[HSE06 ΔSCF] a-Al2O3-coated a-Si3N4, mean line of the regular Si atoms inside the amorphous Si3N4 in a stack (remark: one small model of the interface): Si 2p core-level binding energy referenced to the a-Si3N4 VBM (calibrated against one experimental line) = 100.40 eV
[DFT-PBEsol] H diffusion in the Ru bulk (remark: the same calculation in r2SCAN missed its lab check): relative energy of substitutional H, referenced to the most stable H state there = 2.60 eV, relative energy of interstitial H, referenced to the most stable H state there = 0.00 eV
[DD-PBE0] interstitial H in amorphous InGaZnO4 of low density (5.24 g/cm³), 168-atom sample no. 1, Fermi level at the conduction band minimum, against ½H2 (remark: a learned potential made the glass; the activation energy is too high, to judge by measurements): formation energy of the most stable site plus percolation barrier for migration, charge +1 = 0.97 eV
[r2SCAN-D4/SMD//B3LYP-D4] aqueous reaction H2SO4 + Ga(OH)2(NHGa(OH)2(H2O))(H2O) → S(O)2(OH)(OGa(OH)2(H2O)) + Ga(OH)2(NH2)(H2O), 1 M undissociated species in pure water, implicit solvent only (remark: checked against only a few measurements): G(products) − G(reactants) at 25 °C = -62.7 kJ/mol
[PBE0-D3(BJ)//ωB97X-D3(BJ)] the gas-phase ion-pair formation e⁻ + TeCl3 → TeCl2⁺ + Cl⁻ + e⁻ (remark: not checked against measurements): thermodynamic energy threshold E_thr at 0 K = 6.96 eV
[HSE06 (partly with r2SCAN force constants) + T-matrix and Boltzmann transport] 4H-SiC in P63mc, Zn on Si's site, 4H polytype, hexagonal (h) Si site, neutral, 2 unpaired electrons, 1e20 defects/cm³ (remark: the same calculation in r2SCAN missed its lab check; leaves out scattering by the defect's spin or reorientation; rough, as its electronic state depends on the k-points): mean phonon-defect scattering rate τ⁻¹ at 2 THz from the mass perturbation VM alone = 0.14 ns⁻¹, mean phonon-defect scattering rate τ⁻¹ at 3 THz from the mass perturbation VM alone = 0.85 ns⁻¹, mean phonon-defect scattering rate τ⁻¹ at 4 THz from the mass perturbation VM alone = 3.6 ns⁻¹, mean phonon-defect scattering rate τ⁻¹ at 6 THz from the mass perturbation VM alone = 56 ns⁻¹, mean phonon-defect scattering rate τ⁻¹ at 8 THz from the mass perturbation VM alone = 120 ns⁻¹, mean phonon-defect scattering rate τ⁻¹ at 12 THz from the mass perturbation VM alone = 53 ns⁻¹
[rev-vdW-DF2//r2SCAN+rVV10] amorphous Al2O3 with 7.2 OH per nm², inhibitor layer of (3-aminopropyl)triethoxysilane (bound by APTES + OH* → SiC9H22NO3* + H2O), 1.11 nm² cell (remark: r2SCAN+rVV10 missed its lab check on layers' densities and losses; another form of the layer is likelier; one patch of a glass that a learned potential made; some protons have moved; the full layer is unfavourable at 200 °C and 100 Pa; the slab has a lower form): saturation density of molecules, until sites are exhausted or further molecules bind over 0.8 eV more weakly than the first = 2.7 molecules per nm²
[r2SCAN+rVV10] free-standing SnO2(110) thin film (rutile, P42/mnm, 4 cation layers), (2×1) surface cell, 2 × (O → NH) substitution per face per 43 Å² (remark: not checked against measurements): interlayer spacing between cation layers 1 and 2 (numbered from the surface, averaged over both faces) = 3.376 Å, interlayer spacing between cation layers 2 and 3 (numbered from the surface, averaged over both faces) = 3.359 Å
[r2SCAN-D4//PBE0-D3(BJ)] gas-phase reaction CH3CH(CH3)NCH2 → CH3CHCH3 + CH2N (remark: not checked against measurements): molar reaction enthalpy at 298 K = 269.9 kJ/mol
[ωB97X-D3(BJ)] gaseous CF3SO3H⁺, doublet, cation of: trifluoromethanesulfonic acid: zero-point vibrational energy (ZPVE) = 1.052 eV
[LAK + Boltzmann transport with a constant mean free path] LaAu in Pnma, r2SCAN structure, axes b < c < a (remark: the same calculation in r2SCAN missed its lab check; a component's sign depends on the scattering that is assumed): ordinary low-field Hall coefficient RH for B ∥ a at 295 K (negative for electrons) = -0.823 ×10⁻¹⁰ m³/C, weak-field ordinary Hall coefficient at 295 K with the magnetic field along the b axis = 0.168 ×10⁻¹⁰ m³/C, low-field ordinary Hall coefficient RH at 295 K for B ∥ c = -7.16 ×10⁻¹⁰ m³/C, ordinary ⟨RH⟩ (295 K, B → 0, orientation average) = -2.61 ×10⁻¹⁰ m³/C
[RPBE//rev-vdW-DF2] W(CH3)6 adsorbed on Si-terminated tetragonal WSi2(112) (remark: the same calculation in rev-vdW-DF2 missed its lab check): adsorbate binding energy (negative = attractive) = 0.37 eV, formation energy, ΔE_form, using solid W, CH4 gas and H2 gas as references = 8.18 eV
[r2SCAN+rVV10//rev-vdW-DF2] PF3 adsorbed on CO-precovered Ir(111) with 5.6 CO per nm², supercell area of 1.61 nm² (remark: the same calculation in rev-vdW-DF2 missed its lab check on clean surfaces): adsorbate binding energy (negative = attractive) = -2.37 eV
[DFT-r2SCAN] interface between fcc Cu(111) and CsCl-type ScAl(110), bottom-to-top order, 20:7 surface-cell match, maximum strain 0.9%, 6° twist between close-packed rows of successive crystals (remark: this method missed its lab check; an idealized interface): Wad of the Cu/ScAl interface with Cu below = 2.66 J m-2
[DFT-PBEsol] polar orthorhombic ZrO2 (space group Pca2_1) with 12.5% of the cations replaced by Y and 12.5% by Ta, zero external stress, single Zr24Y4Ta4O64 SQS cell, concerted ferroelectric switching by O migration across the cation layers via Pbcm (remark: the same calculation in r2SCAN+rVV10 missed its lab check; real films switch at far lower fields): intrinsic switching field from the maximum slope of the energy path, forward = 14.7 MV/cm, homogeneous-switching coercive field from the path's steepest slope, backward = 15.7 MV/cm
[DFT-r2SCAN] Ti substituting for Al at the (211) twin boundary in θ-CuAl2, substituting on the most compressed Al site, one solute atom per 0.74 nm² (remark: not checked against measurements): segregation energy from substitutional solution in the CuAl2 bulk (negative when the solute is bound) = 0.19 eV
[optB88-vdW on rev-vdW-DF2 geometries] clean Cu(100), ordered monolayer of the phosphonic acid C6H7O3P (R-PO(OH)2 → RPO3* + H2, R = phenyl), 5.26 molecules per square nanometre, with 2 in the computational cell (remark: not checked against measurements): average reaction energy per adsorbate (uncoated surface and gas as reference, negative = favourable) = -0.90 eV
[DFT-PBEsol] Cl at the Σ13 (431)[-111] symmetric tilt grain boundary in bcc Mo, one solute atom per 1.01 nm² (remark: the same calculation in r2SCAN missed its lab check): segregation energy at the most stable site, relative to a substitutional site in bulk Mo (negative = favorable segregation) = -1.50 eV
[ωB97M-V/SMD//B3LYP-D4 with no outer waters] aqueous conversion of [Co(CH5N)(H2O)5]²⁺ (octahedral, quartet, ligand bound by 1 amine N) to [Co(CH5N)(H2O)4]²⁺ (trigonal bipyramidal, quartet, ligand bound by 1 amine N), balanced by liquid water; ligand, in any protonation state: methylamine (remark: not checked against measurements): standard Gibbs energy change (ΔG°, 25 °C) = 22.7 kJ/mol
[HSE06 on r2SCAN+rVV10 geometries] BaSnO3 crystallized in a perovskite lattice, (001) layer biaxially strained by -2%, I4/mcm space group (remark: not checked against measurements): calculated energy gap = 3.03 eV
[LAK on r2SCAN geometries] amorphous In-Ga-Zn oxide (In:Ga:Zn = 2:1:1), In atom (with a share of the trapped electrons; neighbours O at 2.12, 2.25, 2.26 and 2.30 Å; nearest metal Zn at 2.90 Å; 2.6 Å from the defect) at interstitial H (charge -1; as a hydroxyl; nearest metals In at 2.6 Å, Zn at 2.6 Å, In at 2.6 Å, In at 2.6 Å and Zn at 2.7 Å) (remark: such values missed their lab check, which had only other elements; a learned potential made the glass; it may ionize in a larger cell; metals trap two of the electrons, and in HSE06 such forms are almost never as stable as charge +1): C_Q(¹¹⁵In) = -157 MHz, EFG asymmetry parameter η = 0.77
[ωB97X-D3(BJ)] gaseous Mo(NtBu)(OH), name: (tert-butylimido)(hydroxo)molybdenum: distance between Mo and N = 1.727 Å, distance between Mo and O = 1.917 Å, θ(N–Mo–O) = 156 deg
[harmonic transition-state theory on rev-vdW-DF2] reaction cyclo[CH2CH2CH2CHCHCH]* → chd* + H* on Si-terminated tetragonal MoSi2(112), chd: 1,3-cyclohexadiene (remark: this method missed its lab check on barriers; the barrier may be too low, as DFT didn't follow the whole path): log10(k1/s⁻¹), forward step, T = 200 °C = 5.7, log10(k1/s⁻¹), forward step, T = 300 °C = 7.1, log10(k1/s⁻¹), forward step, T = 400 °C = 8.2, log10 of the reverse rate constant in s⁻¹ at 300 °C, per site at unit coverages = 3.5
[a collision-limit estimate on ωB97M(2)//PBE0-D3(BJ)] gas-phase reaction GaMe2(NC4H8) → GaMe2 + NC4H8, NC4H8: pyrrolidino (remark: not checked against measurements): upper-bound log10 k(p→∞) at 200 °C, with k in s⁻¹ = -18.1, upper-bound log10 k(p→∞) at 300 °C, with k in s⁻¹ = -11.5, upper-bound log10 k(p→∞) at 400 °C, with k in s⁻¹ = -6.9